Calculated properties

[TASK on r2SCAN+rVV10 geometries] 2H-WS2 (P63/mmc) with As on 1% of the S sites (3.7×10²⁰ cm⁻³), bulk layered crystal, periodic array of neutral dopants, at the undoped r2SCAN+rVV10 lattice, no spin-orbit coupling (remark: the same calculation in HSE06 missed its lab check): m_opt,c of the pristine host under rigid-band hole doping to the same carrier concentration = 0.768 m0, Drude optical mass transverse to c for the rigid valence bands of the undoped host with the same number of holes = 0.651 m0
[r2SCAN + dilute-defect thermodynamics] CuAl [C2/m], Cu vacancy, the 4i Cu site whose nearest neighbor is Al at 2.49 Å, cell with β = 125° (remark: not checked against measurements): effective E_f of the defect in stoichiometric material at low T = 0.44 eV